compound, space group, system, theory, result
orthorhombic BaClBr, Pnma, "neutral Br-site vacancy (VBr), 24-atom cell, from the pure elements", PBEsol, formation energy 4.08 eV
Ta3Si5C8, Pm, -, HSE06, density of states within about 0.4 eV of the Fermi level 0.239 states/eV per atom